PBEsol gives a single Hf adatom at an A step (with a square microfacet) of Al(111) (remark: the same calculation in r2SCAN+rVV10 missed its lab check on barriers; the adatom is metastable, as it's lower once it enters or rearranges the surface; it may sink or react before it hops) a terrace migration energy for hopping, upper terrace of 0.097 eV and a diffusion barrier for hopping along the lower step edge of 0.282 eV.